We ran HSE06 ΔSCF on r2SCAN+rVV10 geometries on an N atom (in C6H6N; bonded to H and C, and to Si of the surface) of reacted aniline (split into C6H6N (on Si) and H (on N)) on clean (10-10) surface of β-Si3N4 (coverage 0.76 × 10¹⁴ cm⁻²) (remark: its lab check passed, but had no case like this; other products may be lower) and found that its core-level N 1s binding energy (from the vacuum level of the adsorbate-free surface, calibrated to one measured line) is 405.11 eV and its core-level N 1s binding-energy shift (relative to the substrate's own line) is 1.52 eV.
When the gas-phase oxidative addition RhCp(CO) + HBr → RhHCpBr(CO) is calculated with CCSD(T)//ωB97X-D3(BJ) (remark: the same calculation in ωB97M-V missed its lab check on transition metals' reaction enthalpies), the reaction enthalpy at 298 K is -191.3 kJ/mol.
We ran ωB97M-V/SMD//B3LYP-D4 on the ZrF3-OZr(OH)3 cluster model of ZrO2 at the second transition state of zirconium–oxygen bond scission by HF2⁻ in aqueous medium (3 further explicit waters, etchant at 1 mol/L, a path on which the metal first binds the new group; at this point: Zr-F forms and Zr-O breaks) and found that its Zr-O Wiberg bond order (bond to the leaving group) is 0.78, its intrinsic atomic orbital charge on the central Zr is 1.82 e, its intrinsic atomic orbital charge on the leaving O is -0.84 e and its Zr-F Wiberg bond order (forming bond) is 0.10.
We ran r2SCAN+rVV10 on a surface Co atom (bonded to 9 Co, and to F of the adsorbate; 0.1 Å above the adsorbate-free surface's top heavy atom; one of 3 alike) beside reacted CF2 (split into CF (on Co) and F (on Co)) on adsorbate-free Co (0001) facet (coverage 1.19 × 10¹⁴ cm⁻²) (remark: other products may be lower) and found that its shortest bond length Co-Co is 2.41 Å, its longest bond length Co-Co is 2.55 Å and its bond length Co-F (to the adsorbate) is 2.01 Å.
We ran r2SCAN-D4//ωB97X-D3(BJ) on the gas-phase dissociation Mn(SiH3)(CO)4 → Mn(CO)4 + SiH3 (remark: not checked against measurements; a ground state's spin is unsure) and found that its bond dissociation energy at 0 K is 2.43 eV.
We ran HSE06 on r2SCAN geometries on a Ga atom (bonded to 4 O; 3.20 Å from the defect) at interstitial H (charge -1; as H on metal; nearest metals In at 1.9 Å, In at 1.9 Å, Ga at 3.2 Å, Ga at 3.3 Å and Ga at 3.3 Å) in amorphous indium gallium zinc oxide with an atomic ratio of In:Ga:Zn = 3:1:1 (remark: such values missed their lab check; a learned potential made the glass; usually not the lowest form at this charge) and found that its quadrupole coupling C_Q of ⁷¹Ga is -19.5 MHz.
When gaseous Ti(SiCl3)Cl3 (name: trichloro(trichlorosilyl)titanium) is calculated with G0W0@ωB97X-D3(BJ)//ωB97X-D3(BJ) (remark: not checked against measurements), the binding energy of occupied level 7 (counted from the highest, with levels of like energy grouped) is 13.8 eV, the binding energy of occupied level 8 (counted from the highest, with levels of like energy grouped) is 14.3 eV, the binding energy of occupied level 9 (counted from the highest, with levels of like energy grouped) is 14.8 eV, the binding energy of occupied level 10 (counted from the highest, with levels of like energy grouped) is 17.7 eV, the binding energy of occupied level 11 (counted from the highest, with levels of like energy grouped) is 25.0 eV and the binding energy of occupied level 12 (counted from the highest, with levels of like energy grouped) is 25.5 eV.
We ran r2SCAN on r2SCAN+rVV10 geometries on a surface Ti atom (bonded to 5 O, and to O of the adsorbate; 0.7 Å below the adsorbate-free surface's top heavy atom) beside intact adsorbed acetone on bare TiO2 anatase (101) surface (coverage 0.86 × 10¹⁴ cm⁻²) and found that its Bader charge of Ti (ground state) is 2.31 e and its Bader charge of Ti (with the core hole, counting its charge) is 2.11 e.
When an Y substitutional on Hf in ferroelectric orthorhombic hafnia (charge +1, spin 1, about C1 symmetry, nucleus: Hf with 7 O at 2.05 to 2.21 Å, 4.2 Å from the atom with the most spin) is calculated with HSE06 (remark: a lower, rearranged state exists; the defect's images may have set the spin's place; the electron may be partly the host's own), the net spin on the atom (in its Voronoi cell) is -0.020 electrons, the net s spin on the atom (in its PAW sphere) is -0.001 electrons, the net p spin on the atom (in its PAW sphere) is -0.001 electrons and the net d spin on the atom (in its PAW sphere) is -0.019 electrons.
When an In atom (bonded to 6 O; 2.77 Å from the defect) at an O vacancy (charge +2; the missing O was bonded to 2 In and 1 Ga; nearest metals Ga at 2.6 Å, In at 2.6 Å, In at 2.8 Å, In at 3.2 Å and In at 3.4 Å) in amorphous In-Ga oxide (In:Ga = 2:1) is calculated with r2SCAN (remark: such values missed their lab check, which had only other elements; a learned potential made the glass; includes a lasting rearrangement of the glass), the quadrupole coupling C_Q of ¹¹⁵In is 302 MHz and the field-gradient asymmetry η is 0.89.
When a C atom (in C2H6Al; bonded to 3 H and Al) of the adsorbed product of the step AlHMe2 → AlMe2* + H* on adsorbate-free Ir (111) facet (coverage 0.98 × 10¹⁴ cm⁻²) is calculated with PBEsol ΔSCF on r2SCAN+rVV10 geometries (remark: not checked against measurements; the product may have lower forms), the core-level C 1s binding-energy shift (relative to C bonded to 3 H and Al in gaseous AlHMe2, after adding the adsorbate-free surface's work function) is -0.76 eV.
When a substitutional Ti impurity in germanium (under the most favourable growth conditions for the dopant, Δμ_Ti = -1.34 eV and Δμ_Ge = 0 eV relative to the elemental phases) is calculated with r2SCAN with HSE06 band edges (remark: an unsure finite-size correction; not checked against measurements), the formation energy with Fermi level at valence band top (charge -1) is 3.30 eV.
When O interstitial near the Ge(001) interface with Al2O3 (0.1 Å into the amorphous Al2O3 from interface 2, the lower (001) face of Ge against Al2O3, bonded to 1 Al + 2 Ge at charge 0, bonded to 2 Ge at charge -2) is calculated with r2SCAN (remark: one site in one model; shallow levels aren't counted; the defect moves or rebonds away from this site), the stable charge across the gap of Ge is 0.00 e.
When the gas-phase abstraction Ti(N(CH3)2)2Cl2 + CH3 → Ti(CH3NCH2)(N(CH3)2)Cl2 + CH4 is calculated with ωB97X-D3(BJ), the reaction entropy at 298 K and 1 bar is -0.3 J/(mol K) and the zero-point contribution to the reaction enthalpy is 8.6 kJ/mol.
When an O atom (bonded to 3 In; 2.73 Å from the defect) at interstitial H (charge -1; as a hydroxyl; nearest metals In at 2.4 Å, In at 2.5 Å, In at 2.7 Å, In at 2.9 Å and In at 2.9 Å) in am-In2O3 is calculated with r2SCAN (remark: such values missed their lab check; a learned potential made the glass; it may ionize in a larger cell; metals trap two of the electrons, and in HSE06 such forms are almost never as stable as charge +1; includes a lasting rearrangement of the glass), the quadrupole coupling C_Q of ¹⁷O is 4.24 MHz and the field-gradient asymmetry η is 0.02.
We ran r2SCAN+rVV10 on the reaction Pd* + 2 Cl* + HNMe2(g) → Pd vacancy + PdCl(NMe2)(g) + HCl(g) at a top Pd atom (originally bonded to 4 Cl) on α-PdCl2, (110) surface (in-plane supercell area: 1.55 nm2) (remark: this method missed its lab check on which materials etch; another spin state is close in energy) and found that its overall reaction energy per atom removed is 5.34 eV.
When the aqueous reaction H2O + Zn(OH)(TeH)(H2O)2 → Zn(OH)2(H2O)2 + TeH2 (undissociated molecules at 1 mol/L in pure water, no explicit solvent) is calculated with ωB97M-V/C-PCM//B3LYP-D4 (remark: checked against only a few measurements), the Gibbs energy of reaction at 25 °C is 78.6 kJ/mol.
We ran DD-PBE0 on HSE06 geometries on Ge on Al's site next to a vacancy of Al in wurtzite AlN [P63mc] (charge 0, spin 1, about C1 symmetry, nucleus: Al with 4 N at 1.87 to 1.90 Å, 3.17 Å from the atom with the most spin) and found that its quadrupole coupling eQVzz/h of ²⁷Al is 3.92 MHz and its net spin on the atom (in its Voronoi cell) is 0.001 electrons.
We ran harmonic transition-state theory on r2SCAN+rVV10//rev-vdW-DF2 on the reaction TiCpCl3* → TiCpCl2* + Cl* on Al-terminated Al3Ti(110) precovered with 17.1 H per nm² (periodic surface cell of 1.4 square nanometres) (remark: the same calculation in rev-vdW-DF2 missed its lab check on clean surfaces' barriers; the layer rearranges into a higher form than its reference, and a lower one may exist; the search may have missed a lower arrangement of the layer; any barrier to entering the layer is left out; may be too fast, as any rise to the separated fragments isn't counted) and found that its log10 of the reaction probability per collision from the gas (300 °C, if the layer doesn't block it) is 0.0.
When Cu on Zn's site next to Sn on Zn's site in wurtzite ZnO [P63mc] (charge +2, spin 1/2, about C1 symmetry, nucleus: O with 1 Cu at 1.89 Å and 3 Zn at 1.95 to 2.01 Å, 1.89 Å from the atom with the most spin) is calculated with PBEsol on HSE06 geometries, the isotropic ¹⁷O hyperfine coupling a is -12.9 MHz, the axial ¹⁷O hyperfine coupling b (A∥ = a + 2b) is -16.3 MHz, the quadrupole coupling eQVzz/h of ¹⁷O is -1.60 MHz and the net spin on the atom (in its Voronoi cell) is 0.099 electrons.
We ran r2SCAN+rVV10 on HfS2 [P-3m1] (1T polytype, in tension along [2-1-10], other stresses relaxed) (remark: past the first instability in r2SCAN+rVV10) and found that its volume change (at 15% tensile strain) is 6.7 %, its volume change (at 17.5% tensile strain) is 6.9 %, its volume change (at 20% tensile strain) is 6.8 %, its volume change (at 22.5% tensile strain) is 6.1 %, its volume change (at 23.8% tensile strain) is 4.9 % and its volume change (at 25% tensile strain) is 3.2 %.
When a vanadium substitutional on Ge in rutile germania [P42/mnm, #136] is calculated with DD-RSH-CAM, the distance from the V atom to its nearest neighbour, O (charge +1) is 1.83 Å, the displacement of the V atom from the lattice site (charge +1) is 0.00 Å, the distance from the V atom to its nearest neighbour, O (charge 0) is 1.90 Å, the displacement of the V atom from the lattice site (charge 0) is 0.00 Å, the distance from the V atom to its nearest neighbour, O (charge -1) is 1.98 Å and the displacement of the V atom from the lattice site (charge -1) is 0.00 Å.
When tetragonal (P42/nmc) HfO2 with S on 1.56% of the anion sites (stress-free, Hf32O63S cell) is calculated with HSE06 on r2SCAN+rVV10 geometries (remark: not checked against measurements; the tetragonal cell is distorted, and is tetragonal only on average), the highest filled level relative to the polar Pca21 phase's (aligned at the anions) is -0.16 eV and the lowest empty level relative to the polar Pca21 phase's (aligned at the anions) is 0.05 eV.
When Mo substituting for Si at the coincidence interface of tetragonal MoSi2(110) with N-terminated WC-type TaN(0001) (substituting for Si 0.7 Å from the interface plane, one antisite atom per 0.71 nm², matched at 4:9 surface cells, rotated by 0.1°, TaN strained by 2.8% and 2.5%) is calculated with r2SCAN (remark: not checked against measurements; an idealized interface, with no sites tried inside the TaN; the antisite atom relaxes over 1 Å off that site), the segregation energy from a substitutional site in bulk MoSi2 (negative if bound) is -2.05 eV.
We ran RPBE on r2SCAN geometries on a Ti substitutional on vanadium in trigonal divanadium nitride [P-31m, #162] (chemical-potential range limited by precipitation of the pure elements or by vacancies forming spontaneously, without other compounds as competing phases) (remark: not checked against measurements) and found that its solution energy (V-rich, Ti from bulk Ti) is -0.52 eV and its solution energy (N-rich, Ti from bulk Ti) is -1.79 eV.
We ran LAK on r2SCAN geometries on a Zn atom (bonded to 3 O and 1 H; to 4 O without the defect; 1.93 Å from the defect) at an O vacancy holding one H (charge -1; as H on metal; the missing O was bonded to 1 Ga and 2 Zn; nearest metals Ga at 1.8 Å, Zn at 1.9 Å, Zn at 2.5 Å, Ga at 2.9 Å and Zn at 3.4 Å) in amorphous In-Ga-Zn oxide (In:Ga:Zn = 1:3:6) (remark: such values missed their lab check; a learned potential made the glass; it may ionize in a larger cell; metals trap two of the electrons, and in HSE06 such forms are almost never as stable as charge +1) and found that its quadrupole coupling C_Q of ⁶⁷Zn is 31.0 MHz.
We ran r2SCAN on HSE06 geometries on a B substitutional on Si next to a Mg substitutional on Si in 4H-silicon carbide (4H polytype, charge +1, spin 1, on the quasi-cubic site of Si and the quasi-cubic site of Si, about C1 symmetry, nucleus: C with 3 Si at 1.85 to 1.87 Å and 1 Mg at 2.21 Å, 3.36 Å from the atom with the most spin) and found that its net spin on the atom (in its Voronoi cell) is 0.333 electrons.
We ran r2SCAN on HSE06 geometries on Ir on Al's site in α-Al2O3 [R-3c] (charge +1, spin 1/2, about C3 symmetry, nucleus: O with 4 Al at 1.85 to 1.97 Å, 4.38 Å from the atom with the most spin, mean of 3 alike) (remark: in a test radical the isotropic part was over 25% off the all-electron value) and found that its isotropic ¹⁷O hyperfine coupling a is -1.82 MHz and its axial ¹⁷O hyperfine coupling b (A∥ = a + 2b) is -0.69 MHz.
We ran TASK on r2SCAN geometries on Zn2SnO4 (P4122) with 6.25% of the Sn atoms replaced by W (7.7×10²⁰ cm⁻³) (periodic charge-neutral doping, pristine r2SCAN lattice constants, SOC not included) (remark: not checked against measurements; dopant states pin the Fermi level, so the carrier count is an estimate) and found that its mean energy of the lowest majority-spin W d level in the conduction band (above the valence band edge) is 3.49 eV, its bottom of the lowest majority-spin W d level in the conduction band (above the valence band edge) is 3.43 eV, its top of the lowest majority-spin W d level in the conduction band (above the valence band edge) is 3.51 eV, its filling of the lowest majority-spin W d level in the conduction band is 52 % and its share on W of the lowest majority-spin W d level in the conduction band is 67 %.
We ran r2SCAN on Cu substituted for W at the coincidence interface of tetragonal WSi2(110) and the Si-terminated 3C-SiC(111) surface (one impurity atom per 0.71 nm², near-coincidence match of 4:9 surface cells, in-plane rotation 0.2°, misfit accommodated by straining SiC -1.7% and -2.5%) (remark: not checked against measurements; an idealized interface, with no sites tried inside the SiC) and found that its free-surface segregation energy from a substitutional site in bulk WSi2 (negative if bound) (solute on the WSi2 fracture surface) is -3.18 eV.
We ran r2SCAN on interstitial O near the SiO2/4H-SiC interfaces on both polar faces (0.3 Å into the 4H-SiC from interface 1, the Si face, (0001), of 4H-SiC against SiO2, bonded to 1 C + 1 Si at charge 0, bonded to 2 Si at charge -2, Fermi level at the VBM of 4H-SiC, against O2 molecules) (remark: one site in one model; its rebonding leaves an atom further out short of a bond; not checked against measurements) and found that its formation energy (charge -1) is 1.89 eV.
When the etch step (*Si)SiF3 + *Ge-F → *Si-*Ge + SiF4(g), where the two that stay were already bonded before the step (SiF4 leaving, with a neighbour's F; once the site has reacted with 2 F2) on Si0.5Ge0.5(100)-(2×1), with one F on each dimer atom (at the Si that starts bonded to F at 1.56, F at 1.58, F at 1.60 and Si at 2.33 Å, whose 2.33 Å bond breaks, 1.22 nm² cell) is calculated with r2SCAN+rVV10 (remark: this method missed its lab check on desorption; includes a rearrangement after desorption; may include the relief of strain in an etched pit; one random arrangement of the alloy), the desorption energy of the gaseous product is -0.11 eV.